{"formula": "low-density amorphous structure of InGaZnO4 at 4.75 grams per cubic centimetre", "case": "O atom (of a hydroxyl; neighbours Zn at 1.96 Å (which has 4 O), Zn at 2.02 Å (4 O), In at 2.52 Å (5 O); H at 0.963 Å; 0.96 Å from the defect) at interstitial H (charge +1; as a hydroxyl; nearest metals Zn at 2.6 Å, Zn at 2.6 Å and In at 3.1 Å), broadened by 1 eV, energy scale aligned to the experimental peak of ZnO", "xc": "r²SCAN with half a core hole", "remark": "not checked against measurements; a learned potential made the glass", "height of the only peak in the O K-edge absorption cross-section [Mb]": 1.43}
{"formula": "amorphous InGaZnO_x (In/Ga/Zn molar ratio 3/1/1)", "case": "O atom (neighbours In at 2.01 Å (which has 5 O), In at 2.08 Å (6 O), In at 2.16 Å (5 O); 2.69 Å from the defect) at an O vacancy (charge +2; the missing O was bonded to 2 In and 2 Zn; nearest metals Zn at 2.2 Å, In at 2.4 Å, In at 2.5 Å, Zn at 2.7 Å and Ga at 3.4 Å), broadened by 1 eV, energy scale aligned to the experimental peak of ZnO", "xc": "LAK with a full core hole on r²SCAN geometries", "remark": "not checked against measurements; a learned potential made the glass", "maximum cross-section σ_max of the 1st of 4 O K-edge absorption peaks [Mb]": 0.76, "σ_abs at O K-edge peak 2 of 4 [Mb]": 0.80, "O K-edge XANES peak cross-section (peak 3 of 4) [Mb]": 0.56, "cross section at the 4th of 4 maxima in the O K-edge XANES [Mb]": 0.37}
{"formula": "amorphous In-Ga-Zn oxide (In:Ga:Zn = 5:1:3)", "case": "O atom (neighbours Ga at 1.89 Å (which has 5 O), Zn at 2.06 Å (5 O), In at 2.10 Å (6 O), In at 2.12 Å (5 O)), defect-free, quenched sample 3, 1 eV broadening, energy scale calibrated to ZnO's measured peak", "xc": "r²SCAN with half a core hole", "remark": "not checked against measurements; a learned potential made the glass", "maximum cross-section σ_max of the 1st of 4 O K-edge absorption peaks [Mb]": 1.18, "σ_abs at O K-edge peak 2 of 4 [Mb]": 0.75, "O K-edge XANES peak cross-section (peak 3 of 4) [Mb]": 0.72, "cross section at the 4th of 4 maxima in the O K-edge XANES [Mb]": 0.69}
{"formula": "amorphous InGaZnO_x (In/Ga/Zn molar ratio 2/1/1)", "case": "O atom (neighbours In at 2.02 Å (which has 5 O), In at 2.14 Å (6 O), In at 2.14 Å (6 O)), undefected host, quenched structure no. 2, broadening width 1 eV, energies corrected to reproduce the experimental peak in ZnO", "xc": "r²SCAN with a full core hole", "remark": "not checked against measurements; a learned potential made the glass", "maximum cross-section σ_max of the 1st of 5 O K-edge absorption peaks [Mb]": 0.86, "σ_abs at O K-edge peak 2 of 5 [Mb]": 0.70, "O K-edge XANES peak cross-section (peak 3 of 5) [Mb]": 0.75, "cross section at the 4th of 5 maxima in the O K-edge XANES [Mb]": 0.40, "cross section at the 5th of 5 maxima in the O K-edge XANES [Mb]": 0.37}
{"formula": "amorphous In-Ga-Zn oxide (In:Ga:Zn = 3:1:2)", "case": "O atom (neighbours Ga at 1.90 Å (which has 4 O), Zn at 1.96 Å (3 O), Zn at 2.08 Å (4 O), In at 2.26 Å (5 O); 2.98 Å from the defect) at an O vacancy (charge +2; the missing O was bonded to 1 In and 2 Zn; nearest metals Zn at 2.2 Å, In at 2.6 Å, Zn at 2.9 Å, Zn at 3.2 Å and In at 3.2 Å), 1 eV broadening, energy scale calibrated to ZnO's measured peak", "xc": "LAK with a full core hole on r²SCAN geometries", "remark": "not checked against measurements; a learned potential made the glass", "maximum cross-section σ_max of the 1st of 2 O K-edge absorption peaks [Mb]": 1.16, "σ_abs at O K-edge peak 2 of 2 [Mb]": 0.94}
{"formula": "amorphous In-Ga-Zn oxide (In:Ga:Zn = 1:1:2)", "case": "O atom (neighbours Zn at 1.94 Å (which has 4 O), Zn at 2.02 Å (4 O), Zn at 2.05 Å (4 O), In at 2.14 Å (6 O)), defect-free, quenched sample 4, 1 eV broadening, energy scale calibrated to ZnO's measured peak", "xc": "r²SCAN with a full core hole", "remark": "not checked against measurements; a learned potential made the glass", "maximum cross-section σ_max of the 1st of 3 O K-edge absorption peaks [Mb]": 1.33, "σ_abs at O K-edge peak 2 of 3 [Mb]": 0.68, "O K-edge XANES peak cross-section (peak 3 of 3) [Mb]": 0.61}
{"formula": "amorphous In-Zn oxide (In:Zn = 1:1)", "case": "O atom (neighbours In at 2.05 Å (which has 5 O), In at 2.05 Å (5 O), In at 2.08 Å (6 O)), defect-free, quenched sample 2, 1 eV broadening, energy scale calibrated to ZnO's measured peak", "xc": "LAK with a full core hole on r²SCAN geometries", "remark": "not checked against measurements; a learned potential made the glass", "maximum cross-section σ_max of the 1st of 3 O K-edge absorption peaks [Mb]": 0.87, "σ_abs at O K-edge peak 2 of 3 [Mb]": 0.78, "O K-edge XANES peak cross-section (peak 3 of 3) [Mb]": 0.40}
{"formula": "amorphous InGaZnO_x (In/Ga/Zn molar ratio 4/1/1)", "case": "O atom (neighbours Ga at 1.82 Å (which has 4 O), In at 2.11 Å (6 O), In at 2.34 Å (6 O)), undefected host, quenched structure no. 3, broadening width 1 eV, energies corrected to reproduce the experimental peak in ZnO", "xc": "r²SCAN with a full core hole", "remark": "not checked against measurements; a learned potential made the glass", "maximum cross-section σ_max of the 1st of 3 O K-edge absorption peaks [Mb]": 0.83, "σ_abs at O K-edge peak 2 of 3 [Mb]": 0.93, "O K-edge XANES peak cross-section (peak 3 of 3) [Mb]": 0.36}
{"formula": "amorphous InGaZnO_x (In/Ga/Zn molar ratio 4/2/3)", "case": "O atom (neighbours Zn at 1.87 Å (which has 4 O), Zn at 1.99 Å (4 O), In at 2.03 Å (4 O)), undefected host, quenched structure no. 3, broadening width 1 eV, energies corrected to reproduce the experimental peak in ZnO", "xc": "LAK with a full core hole on r²SCAN geometries", "remark": "not checked against measurements; a learned potential made the glass", "maximum cross-section σ_max of the 1st of 4 O K-edge absorption peaks [Mb]": 0.84, "σ_abs at O K-edge peak 2 of 4 [Mb]": 0.71, "O K-edge XANES peak cross-section (peak 3 of 4) [Mb]": 0.70, "cross section at the 4th of 4 maxima in the O K-edge XANES [Mb]": 0.42}
{"formula": "amorphous InGaZnO_x (In/Ga/Zn molar ratio 10/1/1)", "case": "O atom (neighbours Zn at 1.98 Å (which has 4 O), Zn at 1.99 Å (5 O), In at 2.13 Å (5 O), In at 2.14 Å (5 O)), undefected host, quenched structure no. 4, broadening width 1 eV, energies corrected to reproduce the experimental peak in ZnO", "xc": "LAK with a full core hole on r²SCAN geometries", "remark": "not checked against measurements; a learned potential made the glass", "maximum cross-section σ_max of the 1st of 3 O K-edge absorption peaks [Mb]": 1.04, "σ_abs at O K-edge peak 2 of 3 [Mb]": 0.52, "O K-edge XANES peak cross-section (peak 3 of 3) [Mb]": 0.64}
{"formula": "amorphous InGaZnO_x (In/Ga/Zn molar ratio 1/1/4)", "case": "O atom (neighbours Ga at 1.86 Å (which has 4 O), Zn at 1.90 Å (4 O), Zn at 1.96 Å (4 O), Zn at 2.09 Å (5 O)), undefected host, quenched structure no. 1, broadening width 1 eV, energies corrected to reproduce the experimental peak in ZnO", "xc": "r²SCAN with half a core hole", "remark": "not checked against measurements; a learned potential made the glass", "height of the only peak in the O K-edge absorption cross-section [Mb]": 1.43}
{"formula": "amorphous InGaZnO_x (In/Ga/Zn molar ratio 1/3/2)", "case": "O atom (neighbours Ga at 1.85 Å (which has 4 O), Ga at 1.87 Å (4 O), Zn at 2.14 Å (3 O), Zn at 2.31 Å (4 O); 2.53 Å from the defect) at an O vacancy (charge 0; the missing O was bonded to 1 Ga and 3 Zn; nearest metals Zn at 1.4 Å, Ga at 1.6 Å, Zn at 2.0 Å, Zn at 2.0 Å and Ga at 3.1 Å), broadened by 1 eV, energy scale aligned to the experimental peak of ZnO", "xc": "r²SCAN with half a core hole", "remark": "not checked against measurements; a learned potential made the glass", "maximum cross-section σ_max of the 1st of 2 O K-edge absorption peaks [Mb]": 1.52, "σ_abs at O K-edge peak 2 of 2 [Mb]": 0.49}